DFT-r2SCAN gives beta-sodium metagallate a bulk modulus of 82 GPa.

r²SCAN+D3 gives ZrI₂ (zirconium(II) iodide) [C2/m, monoclinic] a density of 6.03 g/cm³, an energy above competing phases of 89 meV/atom and a states at Fermi level of 0.40 per eV per atom.